Simulation summary

initially bare ZrN(100), after adsorbing 28.6 O per nm², reaction H2O(g) → O(surface) + H2(g), 0.84 nm² cell; RPBE//r²SCAN+rVV10 (remark: not checked against measurements; a rebuilt layer, which a real surface needn't reach; its electronic state is in doubt; the slab may be too thin); ΔE<sub>r</sub> averaged over coverage from 0 to this value: -0.47 eV
Au(111) slab, initially bare, with O surface coverage of 27.5 atoms per square nanometre, reaction O(g) → O(surface), in-plane supercell area: 0.87 nm2; rev-vdW-DF2//r²SCAN+rVV10 (remark: r2SCAN+rVV10 missed its lab check; a rebuilt layer, which a real surface needn't reach); ΔE<sub>r</sub> averaged over coverage from 0 to this value: -3.21 eV
initially unpassivated, dimerized silicon (100) in the buckled p(2×2) structure, after adsorbing 6.8 nitrogen atoms per nm², reaction N(g) → N(surface), in-plane supercell area: 1.18 nm2; HSE06//r²SCAN+rVV10 (remark: r2SCAN+rVV10 missed its lab check on metals; a rebuilt layer, which a real surface needn't reach); ΔE<sub>r</sub> averaged over coverage from 0 to this value: -6.11 eV
initially bare 4H-SiC(11-20) after adsorption of 29.8 O per nm², reaction O(g) → O(surface), in-plane supercell area: 1.07 nm2; RPBE//r²SCAN+rVV10 (remark: r2SCAN+rVV10 missed its lab check on metals; a rebuilt layer, which a real surface needn't reach); ΔE<sub>r</sub> averaged over coverage from 0 to this value: -5.94 eV
(10-10) surface of AlN, capped with one NH<sub>2</sub> per top-layer Al and one H per top-layer N, after uptake of 8.6 HCl per nm², reaction HCl(g) → HCl(surface, split or whole), in-plane supercell area: 0.93 nm2; RPBE//r²SCAN+rVV10 (remark: not checked against measurements; a rebuilt layer, which a real surface needn't reach); ΔE<sub>r</sub> averaged over coverage from 0 to this value: -0.94 eV; mean ΔE<sub>rxn</sub> from 6.5 nm⁻² up to this coverage: -0.72 eV
Ru(10-10) slab, initially bare, with N surface coverage of 6.5 atoms per square nanometre, reaction NH3(g) → N(surface) + 3/2 H2(g), in-plane supercell area: 0.92 nm2; RPBE//r²SCAN+rVV10 (remark: r2SCAN+rVV10 missed its lab check; r2SCAN+rVV10's magnetism here may be an artefact); ΔE<sub>r</sub> averaged over coverage from 0 to this value: 0.58 eV
hydroxyl-terminated MgO(111) slab with 13.1 bridging OH per nm², modified by substituting Br for 1.1 OH per nm², reaction OH(surface) + 1/2 Br2(g) → Br(surface) + 1/2 O2(g) + 1/2 H2(g), in-plane supercell area: 0.92 nm2; rev-vdW-DF2//r²SCAN+rVV10 (remark: not checked against measurements); ΔE<sub>r</sub> averaged over coverage from 0 to this value: 1.61 eV
clean rutile SnO<sub>2</sub>(110) surface after O → 2 F exchange at 1.6 O sites per nm², reaction O(surface) + F2(g) → 2 F(surface) + 1/2 O2(g), in-plane supercell area: 1.29 nm2; HSE06//r²SCAN+rVV10 (remark: not checked against measurements; sensitive to the slab's thickness); ΔE<sub>r</sub> averaged over coverage from 0 to this value: -5.16 eV
Ag(111) slab, initially bare, with H surface coverage of 1.2 atoms per square nanometre, reaction 1/2 H2(g) → H(surface), in-plane supercell area: 0.86 nm2; rev-vdW-DF2//r²SCAN+rVV10 (remark: r2SCAN+rVV10 missed its lab check); ΔE<sub>r</sub> averaged over coverage from 0 to this value: 0.22 eV
initially bare GaN(10-10), after adsorbing 6.1 Cl per nm², reaction 1/2 Cl2(g) → Cl(surface), 0.99 nm² cell; RPA@PBEsol//r²SCAN+rVV10 (remark: not checked against measurements; a rebuilt layer, which a real surface needn't reach); ΔE<sub>r</sub> averaged over coverage from 0 to this value: -1.41 eV
initially clean bixbyite Y<sub>2</sub>O<sub>3</sub>(111) after adsorption of 3.1 HBr/nm², reaction HBr(g) → HBr(surface, split or whole), in-plane supercell area: 1.94 nm2; RPBE//r²SCAN+rVV10 (remark: not checked against measurements; a rebuilt layer, which a real surface needn't reach); ΔE<sub>r</sub> averaged over coverage from 0 to this value: -2.03 eV; mean ΔE<sub>rxn</sub> from 1.5 nm⁻² up to this coverage: -1.38 eV
initially clean m-HfO<sub>2</sub>(001) with 8.5 HBr/nm² adsorbed (rearranged structure), reaction HBr(g) → HBr(surface, split or whole), in-plane supercell area: 1.05 nm2; RPBE//r²SCAN+rVV10 (remark: not checked against measurements; a rebuilt layer, which a real surface needn't reach); ΔE<sub>r</sub> averaged over coverage from 0 to this value: -0.76 eV; mean ΔE<sub>rxn</sub> from 5.7 nm⁻² up to this coverage: -0.47 eV